DFT results

crystal	symmetry	functional	shortest Si nearest-neighbour distance [Å]	longest center-to-vertex distance in the Si coordination polyhedron [Å]
WMoSi4	P2	DFT (PBEsol)	2.546	2.683
GeSiN2O	Cm	DFT (PBE)	1.655	1.757
ScSi2NbTe8	Cm	DFT (PBEsol)	2.604	2.728
Co2PtNiSi4	Pm	DFT (PBEsol)	2.227	2.704
Ge5Si3	Cm	DFT (PBEsol)	2.357	2.418
Ti3PtSi4	Pm	DFT (PBE)	2.439	2.847
Ge3Si5	Cm	DFT (PBEsol)	2.341	2.407
W2GeSi3	Pm	r2SCAN meta-GGA	2.565	2.700
Co4NiSi10	C2/m	DFT (PBE)	2.297	2.719
FeCoGeSi	P21	DFT (PBE)	2.315	2.881
HfSnGe4Si2O16	C2/m	DFT (PBEsol)	1.782	1.851
W3MoSi8	C2/m	DFT (PBEsol)	2.580	2.626
WTi3Si3Ge	Pm	r2SCAN meta-GGA	2.586	3.018
Ni3PdSi4	Pm	DFT (PBEsol)	2.235	2.754
CoPdNi2Si8	Cm	r2SCAN meta-GGA	2.291	2.941
SnSi5C6	Cm	DFT (PBEsol)	1.827	1.958
KLaSiS4	P21/m	r2SCAN meta-GGA	2.098	2.134
CoIr2NiSi4	Pm	DFT (PBE)	2.315	2.755
GeSi2	C2/m	DFT (PBEsol)	2.350	2.409
PdNi3Ge2Si2	Pm	DFT (PBEsol)	2.298	2.831
SnSi3O8	C2/m	DFT (PBEsol)	1.764	1.882
Ir2PtNiSi4	Pm	DFT (PBE)	2.366	2.815
HfTiIr2Si4	Pm	DFT (PBEsol)	2.390	2.787
TaWSi4	C2/m	DFT (PBE)	2.640	2.702
GeSiO4	P21/c	DFT (PBE)	1.767	1.871
PdPt3Ge2Si2	Pm	DFT (PBE)	2.432	2.976
GaGeSiO6	P2	DFT-LDA	1.603	1.613
CoNi3GeSi3	Pm	DFT (PBEsol)	2.246	2.657
SnSiO4	P21	r2SCAN meta-GGA	1.613	1.633
Li2CdSiO4	C2/m	DFT (PBEsol)	1.764	1.886
Ge2SiN4	Pm	DFT-LDA	1.729	1.775
TiGeSi	C2/c	DFT (PBE)	2.579	2.867